With DFT-r2SCAN, we obtain for La2MnAl in Fm-3m a volume of 28.0 Å³/atom.

Calculations on BaCu2Zn3 in Cmcm with DFT-r2SCAN yield a density of 6.89 g/cm³, a decomposition energy ΔE_d (compound minus competing phases) of -27 meV atom⁻¹, a crystal binding energy relative to isolated atoms of 2.56 eV/atom and a DOS(E_F) of 0.48 per eV per atom.